| Compound | Symmetry | Case | Method | Typical spacing from one indium atom to the closest other indium atom [Å] | Typical nearest-neighbor distance from In to Sc [Å] | Typical nearest-neighbor distance from In to Al [Å] | Typical spacing from one scandium atom to the closest other scandium atom [Å] | Typical nearest-neighbor distance from Sc to Al [Å] | Typical spacing from one aluminum atom to the closest other aluminum atom [Å] |
|---|---|---|---|---|---|---|---|---|---|
| Al3Sc | Pm-3m | randomly placed In atoms on Al sites, 25.0 per 100 lattice sites, or 33% of the Al sites | DFT-PBEsol | 3.02 | 2.97 | 2.95 | 4.12 | 2.90 | 2.86 |